TiHf3P4 (P3m1, no. 156) / r²SCAN-L / volume: 17 Å³ per atom
WSe3 (Im-3, no. 204), (001) plane strained biaxially by -3% / GFN1-xTB (tight binding) / volume: 20 Å³ per atom
Mg3SSeTe (Imm2, no. 44) / r²SCAN / volume: 27 Å³ per atom
Pd4S (P-42_1c, no. 114), +1.2% [100] uniaxial strain / r²SCAN / volume: 15 Å³ per atom